r2SCAN+rVV10 gives the (001) surface of TaNbB (Cmcm) an electron work function of 3.7 eV.
r2SCAN gives the (001) facet of FeMo<sub>4</sub>B<sub>3</sub> (I4/mcm, No. 140) an electron work function of 4.7 eV.